First-principles data

| crystal | case | theory | remark | result |
|---|---|---|---|---|
| bare Ta(110) | surface Ta atom (bonded to 10 Ta, and to Cl of the adsorbate; 0.1 Å above the adsorbate-free surface's top heavy atom; one of 5 alike) beside reacted TaCl5 (split into Cl3Ta (on Ta) and 2 × Cl (on Ta)), coverage 0.81 per nm² | r2SCAN on r2SCAN+rVV10 geometries | other products may be lower | Bader charge of Ta (ground state) 0.09 e; Bader charge of Ta (with the core hole, counting its charge) -0.59 e; range of the initial-state Ta 4f7/2 shifts over the like atoms (highest less lowest) 0.13 eV |
| bare θ-TaN(0001), ending in Ta | surface Ta atom (bonded to 3 N, and to 2 C and Mo of the adsorbate; level with the adsorbate-free surface's top heavy atom) beside reacted Mo(CO)6 (split into C5MoO5 (on Ta) and CO (on Ta)), surface coverage 1.12 nm⁻² | r2SCAN on r2SCAN+rVV10 geometries | the surface is metastable, as it has a lower form; other products may be lower | Bader charge of Ta (ground state) 1.50 e; Bader charge of Ta (with the core hole, counting its charge) 0.97 e |